| crystal | case | theory | remark | result |
|---|---|---|---|---|
| gas-phase proton-transfer reaction SiCl₄ + CH₃CH(CH₃)OH → SiCl₃OCH(CH₃)₂ + HCl | - | CCSD(T)//ωB97X-D3(BJ) | - | enthalpy change of the reaction at 298 K -37.1 kJ mol⁻¹ |
| α-Al₂O₃ | point defect Nᵢ, minimum-energy configuration at every charge state | HSE06 | the supercell may bias an open shell's anisotropy; not checked against measurements | lowest principal value of the force dipole tensor at defect charge q = 0 (positive when it dilates the crystal) 10.5 eV; middle principal value of the elastic dipole tensor Pij at q = 0 (positive = expands the crystal) 12.6 eV; largest principal value of the elastic dipole tensor in charge state 0 (positive for lattice expansion) 29.0 eV |